r2SCAN + T-matrix and Boltzmann transport run on 3C-silicon carbide, F_C center, off-centre F configuration, q = +1, n_def = 1 × 10^20 cm^-3, phonon–electron scattering omitted (remark: this method missed its lab check on dopants that give free carriers; may not be converged in the phonon mesh; its structure depends on the supercell's size) finished: κ_L (300 K, defect mass perturbation only) = 487 W/m-K